DFT (r2SCAN) run on Ti on Ga's site with added H near the interface of amorphous Al2O3 on β-Ga2O3(-201), β-Ga₂O₃, d = 2.3 Å from interface 1 (remark: one site in one model; its depth differs with its charge; not checked against measurements) finished: binding energy (positive if bound) relative to interstitial H 4.3 Å into the β-Ga2O3 (Fermi level at the VBM of β-Ga2O3) = -0.06 eV, binding energy (positive if bound) relative to interstitial H 4.3 Å into the β-Ga2O3 (Fermi level at mid-gap of β-Ga2O3) = -0.06 eV, binding energy (positive if bound) relative to interstitial H 4.3 Å into the β-Ga2O3 (Fermi level at the CBM of β-Ga2O3) = 0.10 eV